hydroxylated wurtzite ZnO(0001), with 5.6 bridging OH per nm², aniline adsorbed, 1.08 nm² cell, gas at 10 Pa by transition-state theory on r2SCAN+rVV10 (remark: not checked against measurements; includes a rearrangement of the surface; the polar slab has an unscreened field) => log₁₀ of the equilibrium fractional surface coverage of the undissociated molecule at 250 °C, reactions excluded 0.0
amorphous HfO2 film surface with an areal OH density of 6.7/nm², tetrakis(dimethylamido)hafnium adsorbed on a full inhibitor layer of butylamine (bound by BuNH2 + OH* → C4H10N* + H2O; 4.2 per nm²), less one molecule per cell,, supercell area 1.19 nm², p_gas = 10 Pa by transition-state theory on HSE06-D3(BJ)//r2SCAN+rVV10 (remark: not checked against measurements; one patch of a glass that a learned potential made; the adsorbed precursor has a lower state, perhaps behind a barrier; with estimated vibrations) => log₁₀ of the equilibrium fractional surface coverage of the undissociated molecule at 250 °C, reactions excluded -7.4
a-InGaZnO (In:Ga:Zn = 5:1:6), In atom (neighbours O at 2.18, 2.19, 2.21, 2.24 and 2.26 Å; nearest metal Zn at 3.16 Å; 4.48 Å from the defect) at interstitial H (charge 0; as H on metal; nearest metals Zn at 1.8 Å, Zn at 1.8 Å, Zn at 1.8 Å, In at 2.9 Å and Zn at 3.3 Å) by HSE06 on r2SCAN geometries (remark: a learned potential made the glass; the structure isn't a minimum in HSE06; this form is never the stable one in HSE06) => s-orbital spin population in the atom's PAW sphere -0.003 electrons, α minus β p-electron population in the atom's PAW sphere 0.000 electrons, d-orbital spin population in the atom's PAW sphere 0.001 electrons
SiH2F2 adsorbed on Si-terminated NbSi2(10-12) by RPBE//rev-vdW-DF2 (remark: the same calculation in rev-vdW-DF2 missed its lab check; some starts fell apart, so it may be short-lived) => energy of adsorption (negative = exothermic) -0.16 eV, E_form (ref. HF(g), SiH4(g), H2(g)) -2.38 eV
the gas-phase dissociative ionization e⁻ + Sr(OH) → Sr + OH⁺ + 2 e⁻ by ωB97M-V//ωB97X-D3(BJ) (remark: not checked against measurements) => 0 K thermochemical threshold energy 16.91 eV
BF* dissociation to B* and F* on the Ir(111) surface by rev-vdW-DF2 (remark: this method missed its lab check) => reaction barrier measured from the adsorbed reactant 2.66 eV
BBB adsorbed on Al/Co-terminated CoAl(110) by rev-vdW-DF2 => shortest interfacial B–Co bond, adsorbate B to surface Co 1.88 Å, shortest interfacial B–Al bond, adsorbate B to surface Al 2.44 Å, r(B–B) within the adsorbate 1.60 Å
atomic chlorine overlayer on the Ni/Si-terminated (010) surface of NiSi (b < a < c setting), simulation cell of 1.16 nm² in the surface plane by RPBE//rev-vdW-DF2 (remark: not checked against measurements; the surface itself rearranges; at best metastable in rev-vdW-DF2) => average formation energy per adsorbate at a coverage of 12.1 nm⁻², relative to gas-phase Cl2 -0.85 eV
wurtzite AlN [P63mc], defect pair of a C substitutional on N and an interstitial H atom, most favourable atomic arrangement for each defect charge by DFT-r2SCAN (remark: not checked against measurements) => lowest principal elastic dipole moment at charge +1 and EF = Ev (positive sign: defect expands the lattice) 3.0 eV, middle of the three eigenvalues of the elastic dipole P, charge state q = +1, Fermi level pinned at the VBM, P > 0 for expansion 8.3 eV, maximum principal elastic dipole, charge +1, EF − E_VBM = 0 (positive for expansion) 10.1 eV
gaseous GeMe(NH2)2⁺, singlet, cation of: diamido(methyl)germanium by ωB97X-D3(BJ) => Hirshfeld charge of the germanium atom 0.72 e, charge on the methyl ligand from Hirshfeld population analysis 0.13 e, Hirshfeld q(NH2) per ligand 0.08 e
amorphous Ga-Zn oxide (Ga:Zn = 2:1), O atom (bonded to 3 Ga at 1.88 to 1.91 Å), defect-free, quenched sample 2 by r2SCAN with semicore states (remark: such values missed their lab check; a learned potential made the glass) => ¹⁷O C_Q 6.31 MHz
gas-phase silylation Pt(acac)2 + SiH4 → Pt(SiH3)(acac) + Hacac, Hacac: acetylacetone (enol), acac: acetylacetonate by ωB97X-D3(BJ) => singlet TS entropy with respect to the isolated reactants (step 2 of 2, 298 K, 1 bar) -120.6 J/(mol K), ZPE contribution to ΔH‡ referenced to infinitely separated reactants (singlet channel, step 2 of 2) 2.5 kJ mol⁻¹